First-principles data

r²SCAN+rVV10 run on SiF2 adsorbate on the clean (111) surface of iridium, not dissociated, surface concentration 0.98E14 cm-2 finished: length of the shortest adsorbate-to-surface Si-Ir bond = 2.33 Å, largest adsorption-induced change in Si-F bond length = -0.009 Å